Calculated properties

We ran r²SCAN on CsMo3Se3 (No. 176) and found that its net magnetic moment μ is 0.0 μ_B/atom.

When NaGdO2 (No. 141) is calculated with r²SCAN, the net magnetic moment μ is 0.0 μ_B/atom.

When Ti4VBi2 (I4/mcm) is calculated with r²SCAN, the net magnetic moment μ is 0.0 μ_B/atom.

We ran r²SCAN on MgMnAl (No. 74) and found that its net magnetic moment μ is 0.0 μ_B/atom.

When NaSr4B3N6 (No. 229) is calculated with r²SCAN, the net magnetic moment μ is 0.0 μ_B/atom.

We ran r2SCAN+rVV10 on Ag2SnTeS2 (Cmc21) and found that its net magnetic moment μ is 0.0 μ_B/atom.

We ran r²SCAN on GaZrNbO6 (No. 102) and found that its net magnetic moment μ is 0.0 μ_B/atom.

We ran r²SCAN on Mn2AlCr3S8 (R-3m) and found that its net magnetic moment μ is 0.0 μ_B/atom.

We ran r²SCAN on orthorhombic BaGe2 and found that its net magnetic moment μ is 0.0 μ_B/atom.

We ran r²SCAN on Sc3Te (No. 63) (remark: the magnetic order is undecided) and found that its net magnetic moment μ is 0.2 μ_B/atom.

We ran r²SCAN on Zr2V2C3 (No. 166) and found that its net magnetic moment μ is 0.0 μ_B/atom.

We ran GGA-PBEsol on TaMoN (No. 129) and found that its net magnetic moment μ is 0.0 μ_B/atom.

When CeFe4Sb12 (No. 204) is calculated with r²SCAN, the net magnetic moment μ is 0.0 μ_B/atom.

We ran r2SCAN+U+rVV10 on FeO (No. 15) and found that its net magnetic moment μ is 0.0 μ_B/atom.

We ran r2SCAN+rVV10 on BaYSi4N7 (No. 186) and found that its net magnetic moment μ is 0.0 μ_B/atom.

When Ti5NbFe4 (No. 123) is calculated with r²SCAN, the net magnetic moment μ is 0.0 μ_B/atom.

We ran r²SCAN on cubic ZnSe and found that its net magnetic moment μ is 0.0 μ_B/atom.

When SrSiF6 (No. 225) is calculated with r²SCAN, the net magnetic moment μ is 0.0 μ_B/atom.

When Y12MgCo5 (No. 71) is calculated with r²SCAN, the net magnetic moment μ is 0.0 μ_B/atom.

When Ag5Te4 (No. 87) is calculated with r2SCAN+rVV10, the net magnetic moment μ is 0.0 μ_B/atom.

When InAsSe (No. 55) is calculated with r²SCAN, the net magnetic moment μ is 0.0 μ_B/atom.

We ran r²SCAN on Ag2F5 (No. 2) and found that its net magnetic moment μ is 0.0 μ_B/atom.

We ran r²SCAN on SrAg3Sb2 (P-3m1) and found that its net magnetic moment μ is 0.0 μ_B/atom.

When Sc2NCl (No. 166) is calculated with r²SCAN, the net magnetic moment μ is 0.0 μ_B/atom.

When ilmenite CdTiO3 is calculated with r²SCAN, the net magnetic moment μ is 0.0 μ_B/atom.

We ran r²SCAN on Y2NpS3 (No. 164) and found that its net magnetic moment μ is 0.0 μ_B/atom.

We ran r2SCAN+rVV10 on Bi6TeO12 (No. 148) and found that its net magnetic moment μ is 0.0 μ_B/atom.

We ran r²SCAN on Fe2Cd (Fd-3m) and found that its net magnetic moment μ is 1.8 μ_B/atom.

We ran r²SCAN on BaCaGe (No. 62) and found that its net magnetic moment μ is 0.0 μ_B/atom.

When TaZn3 (No. 221) is calculated with r²SCAN, the net magnetic moment μ is 0.0 μ_B/atom.

We ran r²SCAN on Ruddlesden-Popper BaLa2Fe2O7 and found that its net magnetic moment μ is 0.0 μ_B/atom.

We ran r2SCAN+U on Ba2Cr2Ti4O13 (C2/m) and found that its net magnetic moment μ is 0.0 μ_B/atom.